Compound & Symmetry & Functional & V/N [Å³/atom] \\
\hline
Pd$_2$Hf$_2$SiGe$_3$ & Amm2 & PET-OMat-S (machine-learned potential) & 17.5 \\